Compound	Space group	System	Method	Result
triclinic C$_{6}$H$_{6}$Cl$_{6}$FeO$_{9}$Ru$_{2}$	P$\bar{1}$, triclinic	at 1 GPa	r2SCAN+rVV10	maximum distance from H to its first-shell neighbors 0.994 angstrom; relative change in volume ΔV/V$_{0}$ -5.408 %
C6H6Se4	P21	at 1.5 GPa	HSE06+D3	maximum distance from H to its first-shell neighbors 1.097 angstrom; relative change in volume ΔV/V$_{0}$ -12.26 %
monoclinic C$_{7}$H$_{8}$Se	P2$_{1}$, monoclinic	at 0.5 GPa	r2SCAN+D3(BJ)	maximum distance from H to its first-shell neighbors 1.474 angstrom; relative change in volume ΔV/V$_{0}$ -4.632 %
C3H3N7O3	P-1	+0.8% biaxial strain in the (100) plane	HSE06+D3	maximum distance from H to its first-shell neighbors 1.090 angstrom; relative change in the (100) interplanar spacing -0.405 %